We ran scalar-relativistic PBE0 on a pair of neutral Ge and Sr atoms in vacuum (lowest electronic state found, head-on collision, by centre-of-mass energy) (remark: not checked against measurements) and found that its r_min(E = 1000 eV) is 0.613 Å and its r_min(E = 3000 eV) is 0.4296 Å.